Computed values

r2SCAN gives Rb2B3C13 (0001) (P6/mmm) a surface formation energy of 0.38 J m-2.
RPBE gives Al4Ni14Co26PrLiB12 (0001) (R3m) a surface formation energy of 1.74 J m-2.
r2SCAN gives ZnCr2Ti2Si7 (001) (C2/c) a surface formation energy of 1.43 J m-2.
r2SCAN predicts that ordered Mg0.5Cd0.5As2 (131) (F222) (remark: may be polar) has a surface formation energy of 0.59 J m-2.
r2SCAN predicts that the (170) surface of YTcSi2 (Cmcm) has a surface formation energy of 1.57 J m-2.
r2SCAN gives CuBiS2 (01-13) (P3m1) a surface formation energy of 0.30 J m-2.
r2SCAN gives the (001) surface of AgCdVO4 (Pnma) a surface formation energy of 0.71 J m-2.
r2SCAN predicts that Ta4Cd3HgO14 (11-20) (R-3m) has a surface formation energy of 1.18 J m-2.